With r²SCAN+rVV10, we obtain for an N atom (bonded to 2 C and Zr, and to Ta of the surface; N-C 1.47 Å, N-Zr 2.40 Å, N-surface Ta 2.31 Å; one of 2 alike) of intact adsorbed ZrCp(NMe2)3 on distorted form of the adsorbate-free c-TaN(100) surface (coverage 0.65 × 10¹⁴ cm⁻²) (remark: the thin slab distorts; the surface is metastable, as it has a lower form) a Δz above the uppermost heavy atom of the adsorbate-free surface of 1.8 Å.